DFT results

When Al$_6$As$_5$N in P31m is calculated with PET-OMAD-S (machine-learned potential), the bulk elastic modulus is 79 GPa.

When MgBeHg$_4$S$_6$ (magnesium beryllium mercury sulfide) in Cm is calculated with DFT-r2SCAN, the bulk elastic modulus is 63 GPa.

When PbCd3S4 in Cm is calculated with N12, the bulk elastic modulus is 34 GPa.

We ran SevenNet-l3i5 (machine-learned potential) on W3P2N in P-62c and found that its bulk elastic modulus is 298 GPa.

When AsC$_2$SbTa$_4$ in P$\bar{6}$m2 is calculated with SevenNet-0 (machine-learned potential), the bulk elastic modulus is 182 GPa.

We ran DFT-PBEsol on the Zr-Ti-Co-Pd compound ZrTiCoPd in P4mm and found that its bulk elastic modulus is 169 GPa.

We ran MACE-MPA-0 (machine-learned potential) on Fe3As in P63/mmc and found that its bulk elastic modulus is 118 GPa.

When ZrTi$_3$Fe$_2$As$_3$ (zirconium titanium iron arsenide) in Amm2 is calculated with DFT-r2SCAN, the bulk elastic modulus is 143 GPa.

When the Ba-Sr-Mg-Ni compound BaSrMg$_{10}$Ni$_4$ in C2/m is calculated with PET-OMat-S (machine-learned potential), the bulk elastic modulus is 40 GPa.

When the Ba-Mg-In compound Ba$_6$Mg$_2$In in Fmmm is calculated with DFT-PBEsol, the bulk elastic modulus is 14 GPa.

We ran SevenNet-0 (machine-learned potential) on the Nb-Pt-Au compound Nb$_{10}$PtAu in P$\bar{1}$ and found that its bulk elastic modulus is 182 GPa.

When TiRhGe (titanium rhodium germanide) in P6$_3$/mmc is calculated with PET-OMAD-S (machine-learned potential), the bulk elastic modulus is 177 GPa.